Simulation summary

Formula & Symmetry & System & Functional & Remark & Specific surface energy [J m-2] \\
\hline
KCuZrSe3 & Cmcm & (0 0 1) facet & r²SCAN & - & 0.40 \\
hafnium oxysulfide & P213 & (2 2 1) facet & r²SCAN & - & 1.01 \\
Sc6Bi5Te & C2/m & (131) surface & PBEsol & - & 0.52 \\
orthorhombic La2CoO4 & - & (0 0 1) facet & r²SCAN & - & 0.98 \\
half-Heusler LiMgBi & F-43m & (211) surface & r²SCAN & - & 0.59 \\
Fe5Ir7 & Cmmm & (2 0 1) facet & r²SCAN & - & 2.24 \\
V4Al2CN & P-3m1 & (0001) facet & r²SCAN & - & 2.57 \\
AgCd15Be8O24 & P1 & (1 0 -1) facet & r²SCAN & - & 0.97 \\
K3MnCrO8 & R3m & (11-20) facet, spin-unpolarized & r²SCAN & - & 0.31 \\
ordered CoGa0.5Al0.5 & P4/mmm & (1 1 0) facet & r²SCAN & - & 1.92 \\
chalcopyrite silver gallium selenide & - & (1 1 0) facet & r²SCAN & - & 0.34 \\
CaSi2O5 & P-1 & (2 1 1) facet & r²SCAN & - & 0.77 \\
CsAu2Bi2 & I4/mmm & (1 0 5) facet & r2SCAN+rVV10 & perhaps lowered by a distortion & 0.40 \\
gamma-Au5Zn8 & I-43m & (3 1 0) facet & r²SCAN & - & 0.95 \\
CaAl12O19 & P63/mmc & (10-11) surface & r²SCAN & perhaps lowered by a distortion & 2.37 \\
Ti5Si3B & P63/mcm & (21-30) facet & r²SCAN & - & 2.26 \\